DFT results

crystal; system; theory; remark; ²⁷Al isotropic hyperfine coupling constant [MHz]; ²⁷Al anisotropic hyperfine constant b (A∥ = a + 2b) [MHz]
α-Al2O3; Sb_Al center, charge -1, spin 1/2, about C3 symmetry, nucleus: Al with 6 O at 1.90 to 1.94 Å, 3.13 Å from the atom with the most spin; r2SCAN on HSE06 geometries; the isotropic part lacks core polarization; -5.08; 0.48
AlN; Ge_N center, charge 0, spin 1/2, about C1 symmetry, nucleus: Al with 3 N at 1.88 to 1.89 Å and 1 Ge at 2.26 Å, 2.26 Å from the atom with the most spin; DFT-HSE06; the isotropic part lacks core polarization; -14.5; 0.59